DFT results

compound	system	method	remark	result
bare Cu(111)	reaction Mo(PhEt)2 → MoC8H10* + C8H10* (Mo(PhEt)2 = bis(ethylbenzene)molybdenum), 1.48 nm² cell, gas at 10 Pa	transition-state theory on optB88-vdW//r²SCAN+rVV10	r2SCAN+rVV10 missed its lab check on sticking probabilities; a structure isn't fully relaxed; crowded by its periodic images; the adsorbed molecule is an ion; the path was followed in a higher electronic state; the saddle may be that of another motion; with estimated vibrations	base-10 logarithm of the per-site forward rate in s⁻¹ at 250 °C, assuming no reverse reaction -1.9
bare (100) face of TiN	reaction [C6H5S]* + MoCl5 → Cl* + [C6H5S]MoCl4* at a full inhibitor layer of benzenethiol (bound by PhSH → C6H5S* + ½ H2; 2.8 per nm²), supercell area 1.78 nm², p$_{gas}$ = 10 Pa	transition-state theory on optB88-vdW//r²SCAN+rVV10	not checked against measurements; from a constrained structure, not a true saddle; no saddle was found; with estimated vibrations	base-10 logarithm of the per-site forward rate in s⁻¹ at 400 °C, assuming no reverse reaction 4.1